| Formula | Space group | Case | Theory | Remark | Threshold H ion energy for any lasting displacement damage [eV] | Threshold He ion energy for any lasting displacement damage [eV] | Threshold B ion energy for any lasting displacement damage [eV] | Threshold F ion energy for any lasting displacement damage [eV] | Threshold Ar ion energy for any lasting displacement damage [eV] | Threshold As ion energy for any lasting displacement damage [eV] |
|---|---|---|---|---|---|---|---|---|---|---|
| aluminum arsenide | F$\bar{4}$3m | Al PKA, 144-atom cell, T = 0 K, struck atom bound to 4 As atoms, initial momentum tilted about 3° from [$\bar{1}$$\bar{1}$$\bar{1}$] and 68° from the direction of a bonding partner, As atom 4.2 Å forward along the recoil axis at a lateral offset of 2.1 Å | r²SCAN molecular dynamics | not checked against measurements; from the kinematics of one head-on collision with a free atom | 62.6 | 19.3 | 10.6 | 8.96 | 9.03 | 11.2 |
| ordered In$_{0.5}$Ga$_{0.5}$As | - | Ga PKA, CuAu-ordered ZB, knock-on atom with 4 As neighbours, 144-atom box at 0 K, recoil direction [-0.61 -1 0.69], 12° off the nearest bond, undeflected path passing 0.5 Å from the As atom 2.4 Å ahead | r²SCAN molecular dynamics | not checked against measurements; from the kinematics of one head-on collision with a free atom | 267 | 73.0 | 32.3 | 22.3 | 16.2 | 15.0 |
| SiO2 | - | recoiling O atom, α-quartz structure, bonded to 2 Si, 180-atom cell at 0 K, kicked about 3° off [10-10], 28° from pointing at a bonded neighbour, on a line that passes 0.8 Å from the Si atom 1.4 Å ahead | r²SCAN molecular dynamics | this method missed its lab check in oxides; from the kinematics of one head-on collision with a free atom | 153 | 53.4 | 35.5 | 34.5 | 41.9 | 59.0 |
| Si2N2O | - | recoiling Si atom, sinoite structure, axes c < b < a, bonded to 3 N and 1 O, 200-atom cell at 0 K, kicked along [-1 -0.34 0.94], 36° from pointing at a bonded neighbour, on a line that passes 0.9 Å from the N atom 3.8 Å ahead | r²SCAN molecular dynamics | this method missed its lab check in oxides; from the kinematics of one head-on collision with a free atom | 232 | 71.2 | 38.7 | 32.3 | 32.1 | 39.2 |
| gallium phosphide | F$\bar{4}$3m | P PKA, PKA bonded to 4 Ga, 144-atom supercell, 0 K, recoil along [0.75 0.4 1], 54° from the direction to a bonded neighbor, impact parameter 1.3 Å relative to the P atom 3.6 Å ahead | r²SCAN molecular dynamics | not checked against measurements; the damage lies in a narrow window, as a stronger kick left none; from the kinematics of one head-on collision with a free atom | 112 | 33.8 | 17.9 | 14.5 | 13.9 | 16.6 |